Calculations on PdPtCuGe (space group F-43m) with r2SCAN yield a spectral position of the reflectivity minimum of 410 nm and a dip reflectivity R<sub>dip</sub> of 32 %.

With r2SCAN, we obtain for Rh4IrGa5 (space group P4/mmm) a spectral position of the reflectivity minimum of 660 nm and a dip reflectivity R<sub>dip</sub> of 44 %.

With r2SCAN, we obtain for dizirconium silicide (Zr<sub>2</sub>Si) (space group P-62m) a spectral position of the reflectivity minimum of 470 nm and a dip reflectivity R<sub>dip</sub> of 37 %.

Calculations on PtVS<sub>2</sub> (space group P6<sub>3</sub>/mmc) with r2SCAN yield a spectral position of the reflectivity minimum of 390 nm and a dip reflectivity R<sub>dip</sub> of 41 %.

Calculations on NbPd<sub>6</sub>Ag (space group P4/mmm) with r2SCAN yield a spectral position of the reflectivity minimum of 420 nm and a dip reflectivity R<sub>dip</sub> of 62 %.

With r2SCAN, we obtain for Sc<sub>4</sub>SiC<sub>2</sub>S (space group P-6m2) a spectral position of the reflectivity minimum of 460 nm and a dip reflectivity R<sub>dip</sub> of 36 %.

With r2SCAN, we obtain for CrCo5Al4 (space group P4/mmm) a spectral position of the reflectivity minimum of 600 nm and a dip reflectivity R<sub>dip</sub> of 48 %.

Calculations on Ta<sub>5</sub>W (space group Cmmm) with r2SCAN yield a spectral position of the reflectivity minimum of 580 nm and a dip reflectivity R<sub>dip</sub> of 43 %.

With r²SCAN+rVV10, we obtain for Ca<sub>2</sub>ScZrSb<sub>4</sub> (space group P2/m) a spectral position of the reflectivity minimum of 460 nm and a dip reflectivity R<sub>dip</sub> of 29 %.

Calculations on MoIrGa (space group I4mm) with r2SCAN yield a spectral position of the reflectivity minimum of 540 nm and a dip reflectivity R<sub>dip</sub> of 52 %.

With r2SCAN, we obtain for Ti<sub>9</sub>W<sub>4</sub>Co (space group P6<sub>3</sub>/mmc) a spectral position of the reflectivity minimum of 410 nm and a dip reflectivity R<sub>dip</sub> of 51 %.

With r2SCAN, we obtain for ScIr<sub>4</sub>ZnGa<sub>2</sub> (space group P4/mmm) a spectral position of the reflectivity minimum of 630 nm and a dip reflectivity R<sub>dip</sub> of 44 %.

Calculations on Mg<sub>2</sub>Ir<sub>5</sub>GaB<sub>2</sub> (space group P4/mbm) with r2SCAN yield a spectral position of the reflectivity minimum of 740 nm and a dip reflectivity R<sub>dip</sub> of 42 %.

With r²SCAN+rVV10, we obtain for In<sub>3</sub>TeSe<sub>3</sub> (space group R-3) a spectral position of the reflectivity minimum of 660 nm and a dip reflectivity R<sub>dip</sub> of 28 %.

With r2SCAN, we obtain for Hf<sub>2</sub>NbTe (space group P4/mmm) a spectral position of the reflectivity minimum of 450 nm and a dip reflectivity R<sub>dip</sub> of 42 %.

Calculations on Ca<sub>2</sub>GaBiAs (space group P2<sub>1</sub>/m) with r²SCAN+rVV10 yield a spectral position of the reflectivity minimum of 550 nm and a dip reflectivity R<sub>dip</sub> of 35 %.